Simulation summary

compound  symmetry  functional  colour CIELAB (L*)  colour CIELAB (a*)  colour CIELAB (b*)  colour CIELAB (C*)
MgZr3P4  P2/c  r²SCAN  69  -1  5  6
intermetallic Y2AuZn3Al4  P-4m2  r²SCAN  79  -1  1  2
intermetallic ZrTi2Ru  P4/mmm  r²SCAN  80  3  -1  3
intermetallic LaPt2CuGa  I-4m2  r²SCAN  76  1  -1  1
PdSrBN  P4/nmm  r²SCAN  64  2  2  3
intermetallic RhAu2Zn4  I4/mmm  r²SCAN  87  5  12  13
YMgZn3  Cmcm  r²SCAN  83  1  9  9
NbNi3Ga2  P4/mmm  r²SCAN  72  -2  -3  4
Y4MgAgAl2  R-3m  r²SCAN  78  3  0.00  3
intermetallic Pd2PtGa2  Cmc2_1  r²SCAN  77  2  0.00  2
Sc2CS  P63/mmc  r²SCAN  69  -3  3  4
Ag2HgGeTe4  I-42m  r²SCAN+rVV10  61  0.00  -3  3
strontium indium nitride Sr3InN  Pm-3m  r²SCAN+rVV10  56  5  -1  5
yttrium ruthenium rhodium germanide YRuRhGe2  I-4m2  r²SCAN  74  3  6  7
intermetallic Sc2RhPt5  Pbam  r²SCAN  80  -3  -3  5
intermetallic SrCu9Al4  I4/mcm  r²SCAN  82  4  6  7